DFT results

trigonal ordered Ga0.5Al0.5N (P3m1), ε_biax = +1.5% in the (10-10) plane by HSE06@PBE -> calculated band gap 3.64 eV
hexagonal ScMg2Se3F (P-6m2), +3% (0001) biaxial strain, out-of-plane dimension fixed by rSCAN -> E(ε) − E(0) 20.12 meV/atom, average in-plane stress (σ_xx + σ_yy)/2 (tensile > 0) 5.561 GPa
trigonal Nb-Ta compound NbTa2 (P-3m1) by DFT-PBEsol -> DOS near E_F (about ±0.2 eV) 1.298 states/eV per atom
monoclinic ordered Sn0.5Ge0.5Se2 (P2/m) by PBE+D3(BJ) -> cell parameter a 5.930 Å, unit-cell parameter b 3.721 Å, c 6.465 Å, volumetric mass density 5.904 g/cc, mean NN distance 2.619 Å, conventional unit-cell parameter β 90.04 °
Zr2MoN3 (P-3m1), -0.8% uniaxial strain along [0001] by DFT-PBEsol -> average lateral strain 0.305 %
monoclinic Ti-Nb-Mo compound TiNbMo4 (P2/m), 1.5 GPa by DFT-PBE -> DOS near E_F (about ±0.2 eV) 0.768 states/eV per atom
cubic erbium arsenide ErAs (Fm-3m) by DFT-PBEsol -> DOS near E_F (about ±0.2 eV) 3.760 states/eV per atom, mean magnitude of the group velocity on the Fermi surface 0.699 10⁵ m/s, spin polarisation near the Fermi level -90.62 %, maximum atom-resolved spin moment 2.632 Bohr magnetons
trigonal ordered Cd0.5Zn0.5S (P3m1), +2% strain applied along the [0001] axis by DFT-PBEsol -> m_h* (harmonic average over directions) 0.432 m_0, E(ε) − E(0) 2.570 meV/atom, uniaxial stress σ (positive in tension) 1.996 GPa